cubic ZnS (F-43m) with a 6.25% In fraction on the Zn sublattice (1.6×10²¹ cm⁻³), neutral dopants in a periodic supercell, undoped r2SCAN lattice parameters, without SOC / TASK on r²SCAN geometries (remark: not checked against measurements) / theoretical mean energy of the minority-spin In s level in the gap (above the valence band edge) 3.76 eV / theoretical bottom of the minority-spin In s level in the gap (above the valence band edge) 3.50 eV / theoretical top of the minority-spin In s level in the gap (above the valence band edge) 3.81 eV / filling of the minority-spin In s level in the gap 0.0 % / share on In of the minority-spin In s level in the gap 49 %